DFT results

ZrC12 (zirconium carbide) (Fm-3m) by DFT-PBEsol → atomic volume 6.9 A^3/atom
WAlGe (I4mm) by PET-OMat-S (machine-learned potential) → lowest zone-center optical phonon frequency (negative if imaginary) 187.3 cm-1